Computed values

| Compound | Space group | Theory | Resistivity times mean free path along worst axis [×10⁻¹⁶ Ω m²] |
|---|---|---|---|
| hexagonal Al$_3$NiNb$_3$Si$_2$ | P$\bar{6}$2m, hexagonal | r²SCAN | 61.4 |
| orthorhombic Ir$_7$Nb$_5$ | Pmm2, orthorhombic | r²SCAN | 21.9 |